| formula | system | method | remark | result |
|---|---|---|---|---|
| Si substituting for Ru at the coincidence interface of RuAl(110) with Ta-terminated WC-type TaN(0001) | substituting for Ru 1.5 Å from the interface plane, one solute atom per 1.51 nm², matched at 6:10 surface cells, rotated by 24.7°, TaN strained by 1.6% and -0.5% | r²SCAN | not checked against measurements; an idealized interface, with no sites tried inside the TaN; the solute has traded sites with a host atom; the solute relaxes over 1 Å off that site | segregation energy relative to a substitutional site in bulk RuAl (negative = favorable segregation) -0.53 eV |
| Mn_Al substitutional defect at the coincidence-site interface of RuAl(110) and TiN(111) with N termination of TiN | solute coverage 1 atom per 1.64 nm², 13:21 coincidence cell, 11.3° rotation, TiN strained 1.7% and -1.2% | r²SCAN | not checked against measurements; an idealized interface, with no sites tried inside the TiN | E_seg,min (from a substitutional site in bulk RuAl, negative if bound) -0.15 eV |
| Mo substituting for Ru at the coincidence interface of RuAl(110) with O-terminated α-quartz SiO2(0001) | substituting on the most open Ru site, one solute atom per 1.26 nm², matched at 10:6 surface cells, rotated by 0°, SiO2 strained by 1.1% and -1% | r²SCAN | not checked against measurements; an idealized interface, with no sites tried inside the SiO2; the partner has distorted; may not be fully relaxed; the host has moments that may be an artifact; the interface was relaxed in a higher electronic state | segregation energy relative to a substitutional site in bulk RuAl (negative = favorable segregation) -0.91 eV |
| Ti at an Al site of the [11̄0] Σ9 (221) symmetric tilt grain boundary in RuAl with the CsCl structure | Al-site substitution at the site of greatest compression, GB area per solute 0.80 nm² | r²SCAN | not checked against measurements | segregation energy relative to a substitutional site in bulk RuAl (negative = favorable segregation) 0.33 eV |
| copper substituted for ruthenium at the coincidence-site-lattice (CSL) interface of RuAl(110) and Ti(0001) | most open Ru lattice site, one substitutional solute per 1.26 nm² of interface, 10:18 surface-cell coincidence, 5.3° rotation between lattices, Ti strain -2.2% / -4.2% | r²SCAN | not checked against measurements; an idealized interface, with no sites tried inside the Ti | segregation energy relative to a substitutional site in bulk RuAl (negative = favorable segregation) 0.48 eV |